RuNb$_{2}$Te$_{4}$ (space group C2/m, no. 12) was studied in DFT-PBEsol, where its density of states within about 0.2 eV of the Fermi level equals 0.529 states/eV per atom, its shear modulus (Hill average) equals 51.53 GPa, its Young's modulus (Hill average) equals 132.2 GPa, its Poisson's ratio (Hill average) equals 0.283, its longitudinal speed of sound in a polycrystal equals 4.462 km/s and its transverse speed of sound in a polycrystal equals 2.455 km/s. Within DFT-PBEsol, a (100) slab of UBC (uranium boron carbide) (space group Cmcm, no. 63) (7.2 Å film) is found to have a density of states within about 0.2 eV of the Fermi level of 1.395 states/eV per atom. the Zn$_{2}$IrGe(0001) surface (space group P6$_{3}$/mmc, no. 194) (12.3 Å film) was studied in WC, where its density of states within about 0.2 eV of the Fermi level equals 0.216 states/eV per atom. the Sn$_{3}$Mg$_{4}$(001) surface (space group Immm, no. 71) (11.3 Å film) was studied in DFT-PBEsol, where its density of states within about 0.2 eV of the Fermi level equals 0.406 states/eV per atom. Within DFT-PBEsol, a (010)-oriented film of AlIn$_{2}$NiIr$_{2}$Ti$_{3}$ (about 13 Å thick (on the ordered crystal's own axes), with Mg for the outermost In) (remark: doubtful: the average over energy may be far from the value at the Fermi level itself, and can even change the other way) is found to have a density of states within about 0.2 eV of the Fermi level of 0.863 states/eV per atom. the Sn$_{2}$SSe$_{2}$Te(110) surface (space group Imm2, no. 44) (10.9 Å film) was studied in DFT-HSE06, where its density of states within about 0.2 eV of the Fermi level equals 0.215 states/eV per atom. Within DFT (LDA), the (110) surface of MgHfZrAg (space group P4mm) (6.7 Å film) is found to have a density of states within about 0.2 eV of the Fermi level of 1.130 states/eV per atom. Within DFT-HSE06, Pd$_{3}$Pt$_{4}$Ru (space group I4/mmm, no. 139) is found to have a density of states within about 0.2 eV of the Fermi level of 1.048 states/eV per atom. Pt$_{3}$CaP (space group I4mm, no. 107) was studied in OFR2, where its density of states within about 0.2 eV of the Fermi level equals 0.597 states/eV per atom. the ordered IrIn$_{0.2}$Ga$_{0.8}$(110) surface (space group P4/mmm, no. 123) (6.3 Å film) was studied in DFT-HSE06, where its density of states within about 0.2 eV of the Fermi level equals 0.417 states/eV per atom. Within DFT-PBEsol, the (110) surface of ScHfIrCo (space group F-43m) (6.7 Å film) is found to have a density of states within about 0.2 eV of the Fermi level of 0.671 states/eV per atom, a spin polarisation near the Fermi level of 1.65 % and a largest spin moment on one atom of 0.366 μB. An ultrathin sheet of SnTiSSe$_{3}$ (space group Cm, no. 8) (2 layers) was studied in DFT (LDA), where its density of states within about 0.2 eV of the Fermi level equals 0.278 states/eV per atom. Within DFT-HSE06, the NbCaB$_{4}$(11$\bar{2}$0) surface (space group P6/mmm, no. 191) (4.6 Å film) (remark: doubtful) is found to have a density of states within about 0.2 eV of the Fermi level of 0.198 states/eV per atom. Within DFT-r2SCAN, the FeNaH$_{3}$(11$\bar{2}$0) surface (space group P6$_{3}$/mmc, no. 194) (5.0 Å film) is found to have a density of states within about 0.2 eV of the Fermi level of 0.216 states/eV per atom, a spin polarisation near the Fermi level of -47.21 % and a largest spin moment on one atom of 1.990 μB. the Ba$_{2}$As(100) surface (space group I4/mmm, no. 139) (12.3 Å film) was studied in DFT-PBEsol, where its density of states within about 0.2 eV of the Fermi level equals 0.788 states/eV per atom. Within WC, the ZnRu$_{4}$V$_{3}$(11$\bar{2}$0) surface (space group R$\bar{3}$m, no. 166) (6.3 Å film) is found to have a density of states within about 0.2 eV of the Fermi level of 0.887 states/eV per atom. Within HSE06+D3(BJ), a sheet of TaWS3Te (space group Cm) (2 layers) is found to have a density of states within about 0.2 eV of the Fermi level of 0.370 states/eV per atom. Within DFT-r2SCAN, the Ni$_{5}$Pt$_{2}$Fe$_{3}$(110) surface (space group P4/mmm, no. 123) (5.5 Å film) is found to have a density of states within about 0.2 eV of the Fermi level of 0.934 states/eV per atom, a spin polarisation near the Fermi level of -61.62 % and a largest spin moment on one atom of 3.349 μB. the Cu$_{2}$AgMg(100) surface (space group I$\bar{4}$m2, no. 119) (9.6 Å film) was studied in DFT (LDA), where its density of states within about 0.2 eV of the Fermi level equals 0.398 states/eV per atom. the FeLaGe$_{3}$(100) surface (space group I4mm, no. 107) (6.5 Å film) was studied in DFT-PBEsol, where its density of states within about 0.2 eV of the Fermi level equals 0.800 states/eV per atom, its spin polarisation near the Fermi level equals -51.08 % and its largest spin moment on one atom equals 1.953 μB. Within DFT (LDA), the PtPu$_{2}$(010) surface (space group Pnma, no. 62) (8.2 Å film) is found to have a density of states within about 0.2 eV of the Fermi level of 4.923 states/eV per atom, a spin polarisation near the Fermi level of 84.10 % and a largest spin moment on one atom of 4.999 μB. the GaMoO$_{4}$(110) surface (space group I4$_{1}$md, no. 109) (6.9 Å film) was studied in optB88-vdW, where its density of states within about 0.2 eV of the Fermi level equals 0.275 states/eV per atom, its spin polarisation near the Fermi level equals -6.28 % and its largest spin moment on one atom equals 0.948 μB. Within DFT-PBEsol, Ir$_{8}$Fe (space group I4/mmm, no. 139) is found to have a density of states within about 0.2 eV of the Fermi level of 0.928 states/eV per atom, a spin polarisation near the Fermi level of 7.95 %, a shear modulus (Hill average) of 227.0 GPa, a Young's modulus (Hill average) of 561.3 GPa, an elastic constant C11 of 685.4 GPa and an elastic constant C12 of 143.9 GPa. A (110)-oriented film of Al$_{2}$NiTa (about 8 Å thick (on the ordered crystal's own axes), with Ti for the outermost Al) was studied in DFT-PBEsol, where its density of states within about 0.2 eV of the Fermi level equals 0.894 states/eV per atom.